[DFT-HSE06] potassium monofluorophosphate (K₂PO₃F) (space group Pnma, orthorhombic), (101) face, outermost layer 2 O, subsurface K, from the bulk band edges: CBM depth below vacuum = 0.31 eV
[DFT-r2SCAN] BaBi₂O₆ (space group Fddd, orthorhombic), (010) face, outermost layer BaBi₂O₆, subsurface BaBi₂O₆, from the bulk band edges: CBM depth below vacuum = 5.16 eV
[DFT-HSE06] Mg(ClO4)2·2H2O (space group C2/m), (20-1) surface, ending in 2 H over O, from the bulk band edges: CBM depth below vacuum = 1.25 eV
[DFT-HSE06] Cs3MgH5 (space group I4/mcm), (100) surface, ending in Cs over 2 H, from the bulk band edges: CBM depth below vacuum = 0.07 eV
[DFT-r2SCAN] aluminum selenate (Al₂(SeO₄)₃) (space group R-3, rhombohedral), (10-14) face, outermost layer O, subsurface O and AlO, from the bulk band edges: CBM depth below vacuum = 4.24 eV
[r2SCAN+rVV10] ordered Cd₀.₅Zn₀.₅Se (space group P3m1, trigonal), (10-12) face, outermost layer a half-occupied layer of Zn, subsurface Se, from the bulk band edges: CBM depth below vacuum = 4.88 eV
[DFT-HSE06] FeNbF₆ (space group P-1, triclinic), (01-1) face, outermost layer F, subsurface 2 F, from the bulk band edges: CBM depth below vacuum = 4.09 eV
[DFT-HSE06] α-NaFeO2-type SrHfN2 (space group R-3m), (10-11) surface, ending in half a plane of Sr over N, from the bulk band edges (remark: The ionisation energy lies outside the usual range, so it may be wrong): CBM depth below vacuum = 0.85 eV
[DFT-HSE06] La₃AlCrS₇ (space group P2₁, monoclinic), (100) face, outermost layer La, subsurface LaS₂, from the bulk band edges: CBM depth below vacuum = 1.75 eV
[DFT-r2SCAN] Y₂Mo₄O₁₅ (space group P2₁/c, monoclinic), (011) face, outermost layer O, subsurface 2 O, from the bulk band edges: CBM depth below vacuum = 4.38 eV
[DFT-r2SCAN] AgCuHgGeS₄ (space group I-4, tetragonal), (103) face, outermost layer Ag, subsurface S, from the bulk band edges: CBM depth below vacuum = 5.21 eV
[DFT-r2SCAN] La₃Gd₅O₁₂ (space group I2₁2₁2₁, orthorhombic), (011) face, outermost layer GdO, subsurface O, from the bulk band edges: CBM depth below vacuum = 0.70 eV
[DFT-HSE06] ordered AgAlTe₁.₅S₀.₅ (space group C2, monoclinic), (11-1) face, outermost layer Ag, subsurface Te, from the bulk band edges: CBM depth below vacuum = 3.77 eV
[DFT-HSE06] AlGeO3 (space group P-31m), (11-20) surface, ending in 2 O over O, from the bulk band edges: CBM depth below vacuum = 4.12 eV
[DFT-HSE06] Sr₅In₂P₆ (space group Pbam, orthorhombic), (100) face, outermost layer P, subsurface Sr, from the bulk band edges: CBM depth below vacuum = 2.81 eV
[DFT-HSE06] Ba₅Ti₂N₆ (space group P-1, triclinic), (100) face, outermost layer Ba, subsurface Ba, from the bulk band edges: CBM depth below vacuum = -0.35 eV